Calculated properties

Crystal  Symmetry  Functional  Remark  Result
Ca3Mg  P63/mmc  DFT-r2SCAN  -  nearest neighbours (Ca–Ca) 3.65 Å; nearest neighbours (Ca–Mg) 3.69 Å
AlSr2SiP  #11  r2SCAN+rVV10  -  mean Bader charge (Sr) 1.41 e; mean Bader charge (Al) 1.58 e; mean Bader charge (Si) -2.30 e; mean Bader charge (P) -2.10 e
Ti3PS3  #214  DFT-r2SCAN  -  shear modulus 63.6 GPa; Young's modulus 154 GPa; Poisson ratio 0.21; density 3.76 g/cm³; hydrostatic bulk modulus 88.6 GPa; universal anisotropy index 0.41
PtAl8  I4/mmm  DFT-r2SCAN  -  reflectance (450 nm) 77 %; reflectance (550 nm) 75 %; reflectance (633 nm) 80 %; reflectance (650 nm) 81 %
HgTl3Rb3Cl8  #166  r2SCAN+rVV10  -  mean Bader basin volume (Rb) 27.9 Å³; mean Bader basin volume (Tl) 32.9 Å³; mean Bader basin volume (Hg) 20.2 Å³; mean Bader basin volume (Cl) 33.7 Å³
GaZnBaF7  #14  DFT-r2SCAN  -  electron mass (at 17° from [101]) 0.52 m_e; electron mass (along b) 0.53 m_e; electron mass (at 12° from [10−1]) 0.55 m_e
PdMgSc  #63  DFT-r2SCAN  -  interband ε2 (3 eV) 8.0; interband ε2 (5 eV) 6.8
GaCrNbC  #164  DFT-r2SCAN  -  volume 13.4 Å³/atom
Cs3PaCl7  Cm  DFT-HSE06  -  calculated least direct gap 3.28 eV
NbInS2  #187  DFT-r2SCAN  -  mean Bader charge (In) 0.40 e; mean Bader charge (Nb) 1.58 e; mean Bader charge (S) -0.99 e
DyErSe2Br2  Pmm2  DFT-HSE06  4f levels left out  calculated band gap 3.16 eV
VBeK2Se4  #70  r2SCAN+rVV10  -  net magnetic moment 0.12 μB/atom
SnLaF7  #14  r2SCAN shifted to the HSE06 gap  -  refractive index at long wavelengths 1.46; electronic permittivity 2.13; refractive index at 589 nm 1.47; birefringence at long wavelengths 0.012; birefringence at 589 nm 0.012; Abbe number 83
MgFe2O4  P4122  r2SCAN+U  -  electron mass (in the ab plane) 9.5 m_e; electron mass (along c) 3.4 m_e
Sc3HfZr2  Pmmn  DFT-r2SCAN  -  plasma frequency 2.88 eV; rms Fermi velocity 2.47 ×10⁵ m/s; resistivity times mean free path 15.9 ×10⁻¹⁶ Ω m²; lowest plasma frequency 2.42 eV; highest plasma frequency 3.38 eV; resistivity times mean free path along best axis 12.0 ×10⁻¹⁶ Ω m²
InMgF6  #225  DFT-r2SCAN  -  shear modulus 21.6 GPa; Young's modulus 59.0 GPa; Poisson ratio 0.36; density 3.21 g/cm³; hydrostatic bulk modulus 72.7 GPa; universal anisotropy index 8.7
C30H18CuN2O8Re2S10  #2  r2SCAN+rVV10  -  mean Bader charge (N) -1.29 e; mean Bader charge (H) 0.11 e; mean Bader charge (Cu) 0.72 e; mean Bader charge (Re) 2.89 e; mean Bader charge (C) -0.05 e; mean Bader charge (O) -0.95 e
AsSe2  C2/m  r2SCAN+rVV10  -  electron mass within layers 0.23 m_e; electron density of states mass 0.80 m_e; effective density of conduction states at 300 K 1.8e+19 per cm³; distance to the next conduction band 0.07 eV; hole mass 0.27 m_e; hole mass within layers 0.18 m_e
ZnPd3Ba3  #12  DFT-r2SCAN  -  elastic constant (C11) 43.8 GPa; elastic constant (C12) 29.8 GPa; elastic constant (C13) 25.9 GPa; elastic constant (C22) 61.9 GPa; elastic constant (C23) 24.0 GPa; elastic constant (C33) 52.9 GPa
Zn3AgBa2Ge4  #115  DFT-r2SCAN  -  mean interband ε2 from 800 to 2500 nm 28
Rh3FeMg2  #123  DFT-r2SCAN  -  colour CIELAB (L*) 80; colour CIELAB (a*) 0.00; colour CIELAB (b*) 0.00; colour CIELAB (C*) 1
NpAc3Rb3Se8  #166  r2SCAN+rVV10  -  sizes of spin moments (with spin-orbit coupling, Np) 2.91 μB
MgV3O6  P1  r2SCAN+U  -  field gradient Vzz (Mg) 3.02 ×10²¹ V/m²; field gradient's asymmetry (Mg) 0.67; quadrupole coupling size (Mg) 14.5 MHz; highest NQR line (Mg) 4.06 MHz
CrNaK2O4  #82  r2SCAN+U  -  elastic constant (C11) 94.5 GPa; elastic constant (C12) 16.1 GPa; elastic constant (C13) 32.3 GPa; elastic constant (C33) 40.9 GPa; elastic constant (C44) 15.7 GPa; elastic constant (C66) 1.1 GPa